Simulation summary

LDA gives orthorhombic ordered Sc0.25Al0.75N (No. 38) (remark: doubtful: the cell and its end members may not have kept one structure) an enthalpy of mixing ΔH_mix from the P42/mnm end members AlN and ScN of 70.25 meV per atom.